Simulation summary

## ZrSn7O16 (P2/m)
HSE06 results
computed band gap with spin-orbit coupling: 3.13 eV
density: 6.73 g/cm³
energy above competing phases: 9 meV/atom